First-principles data

crystal; space group; system; method; remark; binding energy of interstitial N to the vacancy (positive if they attract, without zero-point energy) [eV]; binding energy of interstitial N to the vacancy (positive if they attract, with zero-point energy from r2SCAN) [eV]
TiB2; P6/mmm; N trapped at a vacancy of Ti, N next to 2 B; PBEsol on rescaled r2SCAN geometries; not checked against measurements; 2.06; 2.10
Mo3Si; Pm-3n; N trapped at a vacancy of Si, N next to 4 Mo, one Mo atom moved from its own site to a site of Si; r2SCAN+rVV10 on rescaled r2SCAN geometries; not checked against measurements; 2.17; 2.19